Simulation summary

Formula, Symmetry, Case, Method, Remark, Result
tetragonal BaZnBiF, P4/nmm, -, GGA-PBE, doubtful: the cell is unstable against strain in DFT, elastic constant C11 68.16 GPa; elastic constant C12 29.33 GPa; elastic constant C13 26.88 GPa; elastic constant C33 41.36 GPa; elastic constant C44 -18.34 GPa
hexagonal BeY2As2Te, P-6m2, -, GGA-PBEsol, doubtful: the cell is unstable against strain in DFT, elastic constant C11 70.18 GPa; elastic constant C12 36.06 GPa; elastic constant C13 41.83 GPa; elastic constant C33 110.9 GPa; elastic constant C44 -12.03 GPa
cubic ReNi2Si, Fm-3m, -, SevenNet-l3i5 (machine-learned potential), -, elastic constant C11 197.9 GPa; elastic constant C12 288.5 GPa; elastic constant C44 -103.8 GPa
tetragonal Cd, I4/mmm, -, PET-MAD-S 1.6 (machine-learned potential), -, elastic constant C11 41.15 GPa; elastic constant C12 46.33 GPa; elastic constant C13 39.75 GPa; elastic constant C33 144.2 GPa; elastic constant C44 14.54 GPa
AgHg, Pm-3m, -, PET-OMat-S (machine-learned potential), -, elastic constant C11 61.14 GPa; elastic constant C12 66.87 GPa; elastic constant C44 17.53 GPa
rhombohedral Mg2BiBr, R3m, -, PBE+D3(BJ), doubtful, elastic constant C11 42.75 GPa; elastic constant C12 38.08 GPa; elastic constant C13 11.84 GPa; elastic constant C33 14.65 GPa; elastic constant C44 7.69 GPa
TiSi2, Fm-3m, -, GGA-PBE, doubtful: the cell is unstable against strain in DFT, elastic constant C11 -0.08 GPa; elastic constant C12 129.5 GPa; elastic constant C44 -34.96 GPa
cubic AgCuNiSn, F-43m, -, PET-OMat-S (machine-learned potential), -, elastic constant C11 93.48 GPa; elastic constant C12 119.2 GPa; elastic constant C44 34.07 GPa
rhombohedral ordered K0.5Li0.5Ta0.5Nb0.5O3, R3, -, SevenNet-0 (machine-learned potential), -, elastic constant C11 110.8 GPa; elastic constant C12 64.40 GPa; elastic constant C13 40.03 GPa; elastic constant C33 189.0 GPa; elastic constant C44 -144.6 GPa
AgVO3, Fd-3m, on the lattice of AgSbO3, GGA-PBE, -, elastic constant C11 74.70 GPa; elastic constant C12 76.89 GPa; elastic constant C44 5.26 GPa
CeTi, R-3m, -, PET-OMat-S (machine-learned potential), -, elastic constant C11 102.2 GPa; elastic constant C12 13.13 GPa; elastic constant C13 53.30 GPa; elastic constant C33 90.33 GPa; elastic constant C44 3.28 GPa
trigonal PbHfN2, P3m1, -, PBE+D3(BJ), doubtful: the cell is unstable against strain in DFT, elastic constant C11 160.6 GPa; elastic constant C12 75.86 GPa; elastic constant C13 10.88 GPa; elastic constant C33 38.86 GPa; elastic constant C44 -11.35 GPa
rhombohedral ordered K0.5Li0.5NbO3, R3, -, GGA-PBE, doubtful: the cell is unstable against strain in DFT, elastic constant C11 147.9 GPa; elastic constant C12 40.02 GPa; elastic constant C13 26.43 GPa; elastic constant C33 163.2 GPa; elastic constant C44 -47.09 GPa
tetragonal Ba3Y2S6, I4/mmm, -, GGA-PBEsol, doubtful: the cell is unstable against strain in DFT, elastic constant C11 80.25 GPa; elastic constant C12 44.80 GPa; elastic constant C13 28.48 GPa; elastic constant C33 78.18 GPa; elastic constant C44 -6.56 GPa
tetragonal Pb2SnTiO6, P4mm, -, MACE-MPA-0 (machine-learned potential), -, elastic constant C11 223.4 GPa; elastic constant C12 62.81 GPa; elastic constant C13 67.90 GPa; elastic constant C33 70.33 GPa; elastic constant C44 -41.66 GPa
tetragonal Ba2AlPSe6, P4/mmm, -, PET-OMat-S (machine-learned potential), -, elastic constant C11 91.73 GPa; elastic constant C12 31.62 GPa; elastic constant C13 32.19 GPa; elastic constant C33 82.55 GPa; elastic constant C44 -5.64 GPa
cubic K3PBr6, Fm-3m, -, SevenNet-0 (machine-learned potential), -, elastic constant C11 27.01 GPa; elastic constant C12 6.92 GPa; elastic constant C44 -7.55 GPa
tetragonal CoCu2Ga, P4mm, -, PET-OMat-S (machine-learned potential), -, elastic constant C11 147.7 GPa; elastic constant C12 154.4 GPa; elastic constant C13 132.8 GPa; elastic constant C33 183.0 GPa; elastic constant C44 82.62 GPa
Ba2CrMnO6, P-3m1, -, PET-OMat-S (machine-learned potential), -, elastic constant C11 114.2 GPa; elastic constant C12 82.98 GPa; elastic constant C13 20.01 GPa; elastic constant C33 235.6 GPa; elastic constant C44 -29.35 GPa
tetragonal CeTi2Ga2Sb, P4mm, -, MACE-MPA-0 (machine-learned potential), -, elastic constant C11 88.23 GPa; elastic constant C12 59.00 GPa; elastic constant C13 48.03 GPa; elastic constant C33 48.92 GPa; elastic constant C44 -38.03 GPa
cubic K2LuAuI6, Fm-3m, -, PET-OMat-S (machine-learned potential), -, elastic constant C11 7.99 GPa; elastic constant C12 21.17 GPa; elastic constant C44 7.07 GPa
cubic In, Im-3m, -, PET-OMat-S (machine-learned potential), -, elastic constant C11 43.31 GPa; elastic constant C12 35.22 GPa; elastic constant C44 -0.10 GPa
rhombohedral ScBN2, R3m, -, PET-MAD-S 1.6 (machine-learned potential), doubtful: the cell is unstable against strain in DFT, elastic constant C11 -3748 GPa; elastic constant C12 4057 GPa; elastic constant C13 129.4 GPa; elastic constant C33 522.4 GPa; elastic constant C44 -1145 GPa
tetragonal RhCuAl2, P4mm, -, MACE-MPA-0 (machine-learned potential), -, elastic constant C11 87.38 GPa; elastic constant C12 133.8 GPa; elastic constant C13 80.23 GPa; elastic constant C33 265.2 GPa; elastic constant C44 74.04 GPa
In2AlN2As, P3m1, -, PET-OMat-S (machine-learned potential), doubtful: the cell is unstable against strain in DFT, elastic constant C11 134.7 GPa; elastic constant C12 69.51 GPa; elastic constant C13 26.12 GPa; elastic constant C33 93.40 GPa; elastic constant C44 -20.79 GPa
YSc2GaN4, R-3m, on the lattice of YSc2InN4, r²SCAN, -, elastic constant C11 288.1 GPa; elastic constant C12 106.5 GPa; elastic constant C13 48.02 GPa; elastic constant C33 347.6 GPa; elastic constant C44 60.98 GPa
RuSi2, Fm-3m, -, SevenNet-l3i5 (machine-learned potential), doubtful: the cell is unstable against strain in DFT, elastic constant C11 124.3 GPa; elastic constant C12 176.5 GPa; elastic constant C44 -203.7 GPa
tetragonal Al2O2Se, I4/mmm, -, LDA, doubtful: the cell is unstable against strain in DFT, elastic constant C11 248.3 GPa; elastic constant C12 165.8 GPa; elastic constant C13 40.62 GPa; elastic constant C33 200.0 GPa; elastic constant C44 -33.20 GPa
trigonal In2BP2As, P3m1, -, MACE-MPA-0 (machine-learned potential), -, elastic constant C11 60.46 GPa; elastic constant C12 74.53 GPa; elastic constant C13 52.83 GPa; elastic constant C33 145.3 GPa; elastic constant C44 15.65 GPa
tetragonal K3HI2, P4/mmm, -, PBE+D3(BJ), -, elastic constant C11 20.54 GPa; elastic constant C12 10.97 GPa; elastic constant C13 0.36 GPa; elastic constant C33 15.17 GPa; elastic constant C44 -4.74 GPa
A-type Lu2O3, P-3m1, -, CHGNet 0.3.0 (machine-learned potential), -, elastic constant C11 257.7 GPa; elastic constant C12 173.6 GPa; elastic constant C13 140.3 GPa; elastic constant C33 175.4 GPa; elastic constant C44 66.21 GPa
hexagonal Sc2AlPAs2, P-6m2, -, SevenNet-l3i5 (machine-learned potential), doubtful: it relaxed to a cell whose proportions differ from the given one's by over 8%, elastic constant C11 72.20 GPa; elastic constant C12 63.88 GPa; elastic constant C13 0.36 GPa; elastic constant C33 1.60 GPa; elastic constant C44 0.00 GPa